We ran DFT (PBEsol) on LaAuSn (P63mc, no. 186) (-1% biaxial strain in the (0001) plane) and found that its ΔE vs. the undeformed cell is 2.518 meV/atom and its average in-plane stress (tensile positive) is -1.602 GPa.